{"compound": "tetragonal BeMoTi₄Te₂", "space_group": "#140", "method": "r²SCAN", "mass per unit volume [g/cm3]": 6.83, "energy above the lowest-energy combination of other phases [meV per atom]": 175, "atomization energy per atom [eV/atom]": 4.42, "DOS at the Fermi level [per eV per atom]": 0.70}
{"compound": "monoclinic VCu₂CsSe₄", "space_group": "#4", "method": "r²SCAN", "net spin moment [Bohr magnetons per atom]": 0.00}
{"compound": "monoclinic K₃BSe₃", "space_group": "#11", "method": "r²SCAN+rVV10", "formation enthalpy [eV/atom]": -1.07}
{"compound": "Fe2OBr4", "space_group": "C2/m", "method": "r²SCAN+U", "cell volume per atom [Å³ per atom]": 26.8}
{"compound": "monoclinic Fe₃Mn₂F₁₅", "space_group": "#5", "method": "r²SCAN+U", "current spin polarization along the optimal direction [%]": 0.0, "largest altermagnetic splitting between spin-up and spin-down bands [eV]": 0.00, "mean altermagnetic band splitting [eV]": 0.000, "energy of the lowest non-altermagnetic order relative to the lowest altermagnetic order [meV per magnetic atom]": -5.0}
{"compound": "tetragonal OsGaSr₂O₆", "space_group": "#123", "method": "r²SCAN", "formation enthalpy [eV/atom]": -2.28}
{"compound": "PbGeF8", "space_group": "R-3", "method": "r²SCAN", "formation enthalpy [eV/atom]": -2.27}
{"compound": "rhombohedral TmRbO₂", "space_group": "#166", "method": "r²SCAN", "remark": "4f moments left out", "net spin moment [Bohr magnetons per atom]": 0.00}